DFT results

Crystal & Symmetry & Case & Method & Remark & ΔBE(Zn 2p) vs. defect-free bulk [eV] \\
\hline
monoclinic IGZO & P2/m & titanium replacing gallium, Ga and Zn ordered in rows, charge +1, atom: Zn with 5 O at 1.95 to 2.46 Å, 3.3 Å from the defect & HSE06 ΔSCF on r2SCAN geometries & such values missed their lab check, which had only other elements & 0.47 \\